Simulation summary

orthorhombic ordered W0.25Mo0.75S2 (space group Imm2), +2.4% (010) biaxial strain / PBE+D3(BJ) / theoretical energy gap: 0.57 eV